Simulation summary

Compound & Space group & Functional & Result \\
\hline
AlHf2O3 & Cmmm & r2SCAN meta-GGA & theoretical density 8.02 g/cm³; cohesive energy of the solid 7.05 eV per atom; DOS at the Fermi level 0.086 per eV per atom \\
AsNi2O5 & C2/c & r2SCAN+U & theoretical density 5.10 g/cm³; DOS at the Fermi level 0.073 per eV per atom \\